compound	symmetry	case	functional	remark	result
TaRh$_2$Al(110) slab	P4/mmm	4.1 Å thin film	BEEF-vdW	-	DOS within ~0.2 eV of E$_F$ 0.766 states/eV per atom
Sc$_3$RuRh$_2$Ga$_3$	P$\bar{6}$2m	-	BEEF-vdW	doubtful: it includes the strain energy of another functional's geometry	ΔE$_f$ -0.75 eV/atom
V$_2$Pt$_3$S$_3$Se$_7$	Cm	-	r2SCAN+D3(BJ)-ATM	-	maximum site-projected spin moment 1.256 Bohr magnetons
Ta$_{11}$Nb	C2/m	neutral vacancy on the Ta sublattice (site 2 of 5), 36-atom simulation cell	DFT (r2SCAN)	-	average outward relaxation of the first-neighbor shell around the defect -0.164 Å; maximum change in position of a host atom 0.183 Å
CuSiO3	Pmma	-	PBEsol+SOC	not the ground state	maximum site-projected spin moment 0.634 Bohr magnetons; maximum absolute m$_{orb}$ over all atomic sites 0.070 Bohr magnetons
Li$_3$LaNb$_4$O$_{12}$	Im$\bar{3}$	Zr at the Nb position, 1 out of 8	BEEF-vdW	doubtful: it includes the strain energy of another functional's geometry	substitution energy E$_{sub}$ -2.16 eV
Ir$_3$InAl$_2$(110) slab	P4/mmm	4.2 Å thin film	hybrid DFT (HSE06)	-	DOS within ~0.2 eV of E$_F$ 0.454 states/eV per atom
TaP	I4$_1$md	As at the P position, 1 out of 18	DFT-LDA	doubtful: it includes the strain energy of another functional's geometry	substitution energy E$_{sub}$ 0.96 eV
HfSn$_2$SiO$_8$(001) slab	Immm	10.0 Å thin film	r2SCAN+D3(BJ)	-	E$_{vac}$ − E$_{VBM}$ 7.03 eV
Pb$_4$SnSe$_2$Te$_3$	Cm	-	r2SCAN+rVV10	doubtful: it includes the strain energy of another functional's geometry	ΔE$_f$ -0.51 eV/atom
LaRuGe(100) slab	P4/nmm	8.6 Å thin film	hybrid DFT (HSE06)	doubtful: it includes the strain energy of another functional's geometry	specific surface energy 1.21 J m⁻²
TaMoS$_2$Se$_2$	P2/m	ultrathin sheet, 1 monolayer	HSE06+D3(BJ)	doubtful: it includes the strain energy of another functional's geometry	ΔE$_f$ -0.82 eV/atom
LiPdH	P4/mmm	(110) surface, 3.9 Å film	DFT (r2SCAN)	-	E$_{vac}$ − E$_{VBM}$ 4.45 eV
CaPdPtGe$_2$	I$\bar{4}$m2	Au at the Pd position, 1 out of 5	DFT (r2SCAN)	-	lattice parameter along the a axis 4.369 Å; c 9.983 Å; mean dopant-site bond length (CN = 4) 2.556 Å; relative change in mean atomic volume 1.344 %
Tl$_2$HgGeTe$_4$(100) slab	I$\bar{4}$2m	8.3 Å thin film	DFT (r2SCAN)	-	E$_{vac}$ − E$_{CBM}$ 4.05 eV
ordered Sn$_3$Te$_{0.5}$Se$_{1.5}$S$_2$	P1	-	DFT (PBEsol)	-	ΔE$_f$ -0.37 eV/atom
PH$_4$Br	P4/nmm	ultrathin sheet, thickness of 3 layers	HSE06+D3	-	E$_{vac}$ − E$_{VBM}$ 7.84 eV
Mg$_3$TiRh$_4$	R$\bar{3}$m	-	DFT (PBEsol)	-	DOS within ~0.2 eV of E$_F$ 0.411 states/eV per atom; VRH shear modulus G 71.76 GPa; VRH-averaged elastic modulus E 185.6 GPa; single-crystal elastic constant C11 247.6 GPa; single-crystal elastic constant C12 105.8 GPa; single-crystal elastic constant C13 93.82 GPa
ordered Hg$_{0.25}$Zn$_{0.75}$Se$_{0.125}$S$_{0.125}$Te$_{0.75}$	Cm	-	HSE12	-	computed energy band gap 1.29 eV
TaPt$_3$Ni(001) slab	C2/c	6.7 Å thin film	EAM (force field)	-	specific surface energy 2.01 J m⁻²
Mg3ZnO4	Cm	(010) surface, 8.2 Å film	MS-PBEl	-	computed energy band gap 2.89 eV
ilmenite-type ZnGeO$_3$	-	Te at the Zn position, 1 out of 8	TM	doubtful: it includes the strain energy of another functional's geometry	substitution energy E$_{sub}$ 5.11 eV
Ag$_2$SiSe$_3$(010) slab	P2$_1$/c	3.4 Å thin film	r2SCAN+rVV10	-	E$_{vac}$ − E$_{VBM}$ 5.65 eV
Mg$_4$PtCu(100) slab	I422	12.8 Å thin film	v2-sregTM	-	computed energy band gap 0.00 eV
Ta3Al	Cmcm	(001) surface, 9.3 Å film	DFT-LDA	-	DOS within ~0.2 eV of E$_F$ 0.843 states/eV per atom
TaRhCoZn	I-4m2	(100) surface, 8.0 Å film	HSE12+SOC	-	DOS within ~0.2 eV of E$_F$ 0.309 states/eV per atom
hexagonal La$_2$O$_2$S(11$\bar{2}$0) slab	P$\bar{3}$m1	4.0 Å thin film	DFT (PBEsol)	-	specific surface energy 0.88 J m⁻²
NbCuSn	Pnma	-	DFT (PBEsol)	-	frequency of the lowest Γ-point optical mode (negative values denote imaginary frequencies) 73.09 cm-1
Sc2ZrO	Cmmm	(100) surface, 9.5 Å film	DFT (PBEsol)	-	workfunction 3.51 eV
Sc$_3$Ir$_2$Zn(110) slab	P4/mmm	9.0 Å thin film	r2SCAN+SOC	doubtful	DOS within ~0.2 eV of E$_F$ 0.651 states/eV per atom
PdRh$_3$Ni	Cm	-	SevenNet-l3i5 (machine-learned potential)	-	VRH shear modulus G 78.16 GPa; VRH-averaged elastic modulus E 211.4 GPa; largest normal-mode wavenumber at the simulation cell's Brillouin-zone center 203.6 cm-1; alloy formation enthalpy from the I4/m parent compounds Rh$_4$Ni and Pd$_4$Ni 28.54 meV/atom; polycrystalline Poisson's ratio ν (Hill average) 0.353; polycrystalline longitudinal elastic wave velocity v$_l$ 5.523 km s⁻¹
NaBa$_4$B$_3$N$_6$	Im$\bar{3}$m	P at the N position, 1 out of 12	r2SCAN+D4	-	substitution energy E$_{sub}$ 1.59 eV